Computed values

Formula & System & Theory & Remark & Voltage on the top electrode that makes both polarities equally stable (to first order) [V] \\
\hline
short-circuited capacitor of tetragonal P4mm PbZr$_{0.5}$Ti$_{0.5}$O$_{3}$(001) with Co-terminated CoAl(001) electrodes & 16 cation planes thick, ending in (Zr,Ti)O2 below and PbO above, ordered alloy, CsCl-type CoAl strained to fit the film, abrupt single-domain model & r²SCAN+rVV10 & not checked against measurements & -0.11 \\